Calculated properties

compound; system; theory; remark; energy of the pre-reaction complex relative to the gas-phase molecule and the bare glass [eV]
borophosphosilicate glass with three B and two P to 14 Si (modelled as Si28B6P4O75); reaction B-O + H2 → B-H + H-O of one molecule with one B-O bond, at one 1.36 Å bond picked for a low product, with the attacked B bonded to 3 O, and the leaving O to 1 B and 1 Si at an angle of 149° to the bond; PBE0-D3(BJ) on r2SCAN+rVV10 geometries; "not checked against measurements; the glass is a bond-switching model"; -0.11
a-SiCN:H (39 at.% H, Si36N22C28H54); reaction Si-C + H2O → Si-OH + H-C of one molecule with one Si-C bond, cleavage of one 1.91 Å bond chosen for a low-lying transition state, between an attacked Si bonded to 1 N and 3 C and a leaving C bonded to 4 Si at 99°, 102° and 108° to the cleaved bond; r2SCAN on r2SCAN+rVV10 geometries; "not checked against measurements; the glass is a bond-switching model"; -0.04
silicon-rich hydrogenated amorphous silicon nitride (SiN:H) with 13% H (modelled as Si52N56H16); reaction Si-N + HF → Si-F + H-N of one molecule with one Si-N bond, at one 1.75 Å bond picked as typical, with the attacked Si bonded to 4 N, and the leaving N to 3 Si at angles of 118° and 127° to the bond; r2SCAN+rVV10; "not checked against measurements; the glass is a bond-switching model"; -0.62
Si32P4O74 model of phosphosilicate glass with one phosphorus atom per eight silicon atoms; reaction P-O + HF → P-F + H-O of one molecule with one P-O bond, site selected for a low-lying product state, P–O distance 1.59 Å, first shell of 4 O for the attacked P and 2 P for the leaving O, P–O–P = 132°; rev-vdW-DF2 on r2SCAN+rVV10 geometries; "not checked against measurements; the glass is a bond-switching model"; -0.65
non-crystalline GeO2; reaction Ge-O + H2O → Ge-OH + H-O of one molecule with one Ge-O bond, one bond chosen as representative, 1.75 Å long, coordination 4 O at the attacked Ge and 2 Ge at the leaving O, angle at that O 132°; rev-vdW-DF2 on r2SCAN+rVV10 geometries; "not checked against measurements; a learned potential made the glass; other bonds change too"; -0.53
fluorosilicate glass (SiOF) with 7% F (modelled as Si36F8O68); reaction Si-F + NH3 → Si-NH2 + HF of one molecule with one Si-F bond, at one 1.58 Å bond picked as typical, with the attacked Si bonded to F at 1.58, O at 1.61, O at 1.61 and O at 1.61 Å, and the leaving F to 1 Si; rev-vdW-DF2 on r2SCAN+rVV10 geometries; "not checked against measurements; the glass is a bond-switching model"; -0.52
amorphous SiBCN containing 8 atomic percent hydrogen (modeled as Si28B24N54C8H10); reaction B-C + NH3 → B-NH2 + H-C of one molecule with one B-C bond, at one 1.57 Å bond taken as typical, where the attacked boron bonds to 2 N and 1 C and the departing carbon to 2 B and 2 Si, making angles of 108°, 113° and 114° with the bond; r2SCAN+rVV10; "not checked against measurements; the glass is a bond-switching model; this glass's gap and easiest reactions may be those of defects"; -0.33
amorphous organosilicate dielectric (SiCOH) containing one -CH3 group per silicon atom (simulated as Si22C22O33H66); reaction Si-CH3 + NH3 → Si-NH2 + CH4 of one molecule with one Si-CH3 bond, a single 1.84 Å bond, picked for its low TS energy, between the attacked Si (bound to 3 O, 1 C) and the leaving C (bound to 3 H, 1 Si, angles to the bond 111°, 111°, 112°); rev-vdW-DF2 on r2SCAN+rVV10 geometries; "not checked against measurements; the glass is a bond-switching model"; -0.25
non-crystalline ZrSiO4; reaction Zr-O + H2O → Zr-OH + H-O of one molecule with one Zr-O bond, single site chosen for a low-energy product: bond length 2.02 Å, Zr under attack bound to 6 O, departing O bound to 3 Zr with angles of 92° and 159° to that bond; r2SCAN on r2SCAN+rVV10 geometries; "not checked against measurements; a learned potential made the glass; other bonds change too; the search is unsure in glasses with a metal"; -0.91
carbon-doped oxide (SiCOH) with one CH3 for every three Si (amorphous Si30C10O55H30 model); reaction Si-CH3 + H2 → Si-H + CH4 of one molecule with one Si-CH3 bond, for one representative 1.83 Å Si–C bond, attacked Si coordinated by 3 O and 1 C, leaving C by 3 H and 1 Si, at 110°, 111° and 112° to the breaking bond; PBE0-D3(BJ) on r2SCAN+rVV10 geometries; "not checked against measurements; the glass is a bond-switching model"; -0.03
a-Si:H supercell of composition H12Si108 (hydrogen atomic fraction 10%); reaction Si-H + H2O → Si-OH + H2 of one molecule with one Si-H bond, at one 1.49 Å bond picked as typical, with the attacked Si bonded to H at 1.49, H at 1.49, Si at 2.30 and Si at 2.30 Å, and the leaving H to 1 Si; r2SCAN+rVV10; "not checked against measurements; a learned potential made the glass; some cells of the glass have a lower form"; 0.43
amorphous Si44N62H26 (a model of SiN:H at 20 at.% H concentration); reaction Si-H + NH3 → Si-NH2 + H2 of one molecule with one Si-H bond, for one typical Si–H bond of length 1.46 Å, with Si bound to 1 H and 3 N and the departing H bound to 1 Si; r2SCAN+rVV10; "not checked against measurements; the glass is a bond-switching model"; -0.77
amorphous SiC:H with a hydrogen content of 42 at.% (simulation cell Si40C44H60); reaction Si-Si + H2O → Si-OH + H-Si of one molecule with one Si-Si bond, at one 2.49 Å bond picked for a low product, with the attacked Si bonded to 1 H, 2 C and 1 Si, and the leaving Si to 3 C and 1 Si at angles of 98°, 107° and 135° to the bond; r2SCAN on r2SCAN+rVV10 geometries; "not checked against measurements; the glass is a bond-switching model"; -0.07
amorphous SiO_x (x = 1.5) in a supercell of composition Si44O66; reaction Si-Si + NH3 → Si-NH2 + H-Si of one molecule with one Si-Si bond, at one 2.34 Å bond picked as typical, with the attacked Si bonded to 2 O and 2 Si, and the leaving Si to 4 Si at angles of 96°, 97° and 104° to the bond; r2SCAN on r2SCAN+rVV10 geometries; "not checked against measurements; the glass is a bond-switching model; other bonds change too"; -0.42
non-crystalline SiO2; reaction Si-O + HF → Si-F + H-O of one molecule with one Si-O bond, one bond chosen as representative, 1.63 Å long, coordination 4 O at the attacked Si and 2 Si at the leaving O, angle at that O 126°; r2SCAN+rVV10; "not checked against measurements; a learned potential made the glass"; -0.48
organosilicate glass (SiCOH) with two methyl groups to three Si (modelled as Si27C18O45H54); reaction Si-O + H2 → Si-H + H-O of one molecule with one Si-O bond, at one 1.64 Å bond picked as typical, with the attacked Si bonded to 3 O and 1 C, and the leaving O to 2 Si at an angle of 138° to the bond; PBE0-D3(BJ) on r2SCAN+rVV10 geometries; "not checked against measurements; the glass is a bond-switching model"; -0.08